{"compound": "BaBi2", "space_group": "Cmcm, #63", "method": "PBEsol", "density of states within about 0.2 eV of the Fermi level [states/eV per atom]": 0.356, "energy relative to the P21/m structure [meV/atom]": 16.56}
{"compound": "UFeGa5", "space_group": "P4/mmm", "system": "+3% uniaxial strain along [110]", "method": "mBEEF", "remark": "doubtful", "density of states within about 0.2 eV of the Fermi level [states/eV per atom]": 0.754, "spin polarisation near the Fermi level [%]": 31.50, "largest spin moment on one atom [μB]": 2.074}
{"compound": "IrCo4Ni2", "space_group": "R3m, #160", "method": "PBEsol", "density of states within about 0.2 eV of the Fermi level [states/eV per atom]": 1.217, "spin polarisation near the Fermi level [%]": -42.69, "largest spin moment on one atom [μB]": 1.678}
{"compound": "CaAs", "space_group": "P63/mmc, #194", "system": "started as NiAs type", "method": "MS-PBEl", "density of states within about 0.2 eV of the Fermi level [states/eV per atom]": 0.755, "mean Fermi velocity [10⁵ m/s]": 4.752, "energy relative to the P-62m structure [meV/atom]": 343.4}
{"compound": "Al5N4P", "space_group": "I-4m2", "method": "MS2", "density of states within about 0.2 eV of the Fermi level [states/eV per atom]": 0.051}
{"compound": "Sr2PdI", "space_group": "P21/m, #11", "method": "MS1", "density of states within about 0.2 eV of the Fermi level [states/eV per atom]": 0.387}
{"compound": "Ag5Al4", "space_group": "I4/mmm, #139", "method": "r2SCAN", "density of states within about 0.2 eV of the Fermi level [states/eV per atom]": 0.334, "energy relative to the P-1 structure [meV/atom]": 33.74}
{"compound": "TiAg2Al", "space_group": "P4/mmm", "method": "r2SCAN", "density of states within about 0.2 eV of the Fermi level [states/eV per atom]": 0.528, "mean Fermi velocity [10⁵ m/s]": 5.570, "spin polarisation near the Fermi level [%]": 2.86, "largest spin moment on one atom [μB]": 1.039}
{"compound": "Pd2Ag2Sn3", "space_group": "Amm2, #38", "method": "PBEsol", "density of states within about 0.2 eV of the Fermi level [states/eV per atom]": 0.408}
{"compound": "Cr5Ru3", "space_group": "Cmmm, #65", "system": "on the lattice of Cr5Fe3", "method": "LDA", "density of states within about 0.2 eV of the Fermi level [states/eV per atom]": 0.974}
{"compound": "Cr2InC", "space_group": "P63/mmc, #194", "method": "r2SCAN", "remark": "doubtful: the run may have ended in a false, metastable or unconverged electronic or spin state", "density of states within about 0.2 eV of the Fermi level [states/eV per atom]": 0.353, "spin polarisation near the Fermi level [%]": 15.70, "largest spin moment on one atom [μB]": 1.655}
{"compound": "RuSn2", "space_group": "Fm-3m, #225", "method": "vdW-DF-C09", "density of states within about 0.2 eV of the Fermi level [states/eV per atom]": 0.832, "mean Fermi velocity [10⁵ m/s]": 4.838, "shear modulus (Hill average) [GPa]": 26.80, "Young's modulus (Hill average) [GPa]": 74.49, "elastic constant C11 [GPa]": 153.9, "elastic constant C12 [GPa]": 91.96}
{"compound": "Hf2CAs", "space_group": "P63/mmc, #194", "system": "+2% biaxial strain in the (0001) plane, other dimensions held", "method": "HISS", "density of states within about 0.2 eV of the Fermi level [states/eV per atom]": 0.336, "energy relative to the unstrained cell [meV/atom]": 15.60, "mean in-plane stress, positive in tension [GPa]": 7.719}
{"compound": "Br (bromine)", "space_group": "I4/mmm, #139", "method": "r2SCAN+rVV10", "density of states within about 0.2 eV of the Fermi level [states/eV per atom]": 0.418, "mean Fermi velocity [10⁵ m/s]": 13.04, "energy relative to the Cmce structure [meV/atom]": 213.6}
{"compound": "Sc4C2SbAs", "space_group": "P-6m2, #187", "method": "vdW-DF3-opt2", "density of states within about 0.2 eV of the Fermi level [states/eV per atom]": 0.301}
{"compound": "VCrMnGe", "space_group": "F-43m, #216", "method": "SOGGA", "remark": "doubtful", "density of states within about 0.2 eV of the Fermi level [states/eV per atom]": 0.801, "mean Fermi velocity [10⁵ m/s]": 2.028, "spin polarisation near the Fermi level [%]": -69.11, "largest spin moment on one atom [μB]": 1.334}